Simulation summary

Task: estimate the r2SCAN+rVV10 result for La2FeAlO6 (Fm-3m) (at 7.5 GPa).
Answer: highest spin magnetic moment among all atomic sites 3.876 μ_B

Task: estimate the r2SCAN result for cubic MnTiSr₂O₆ (No. 225).
Answer: net spin moment 0.3 μB per atom

Q: What does PBE+D3(BJ)-ATM give for a two-dimensional crystal of Cu₂SO₄?
A: The theoretical minimum vertical band gap is 2.378 eV.

Task: estimate the HSE06@PBE result for tetragonal PbSnLi₂I₆ (No. 83).
Answer: theoretical minimum vertical band gap 1.503 eV